Boltzmann transport at a constant relaxation time (r²SCAN's bands fitted to HSE06's, with spin-orbit coupling) gives CaHgO2 [R-3m, rhombohedral] (temperature: 300, bands: hse06, doping: 19) a p-type Seebeck coefficient S (10¹⁹ cm⁻³, 300 K, CRTA) of 364 uV/K, a hole inertial (conductivity) effective mass at 300 K for p = 10¹⁹ cm⁻³ of 1.50 m_0, a p-type complexity factor Nv*K* at 300 K and p = 10¹⁹ cm⁻³ of 1.2, a maximum p-type power factor at 300 K (τ = 10 fs) of 10.1 μW/(cm K²), a doping-optimized p-type power factor along the most favorable axis at 300 K for a 10 fs scattering time of 18.7 μW/(cm K²) and a p-type PF_best/PF_worst at 300 K and the optimal doping for the best axis of 3.3.